{"compound": "tetragonal P42/nmc HfO2 with Eu substituting 18.8% of the cation sites and charge-compensating vacancies on 4.69% of the O sites", "system": "cell and ions relaxed to zero stress, single Hf26Eu6O61 SQS cell", "method": "r2SCAN+rVV10", "remark": "the tetragonal cell is distorted, and is tetragonal only on average; the atoms moved further after the cell was relaxed, which leaves some stress; nearer to cubic than to tetragonal", "mean Born effective charge of Eu [e]": 4.06, "mean Born effective charge of Hf [e]": 5.19, "mean Born effective charge of O [e]": -2.61}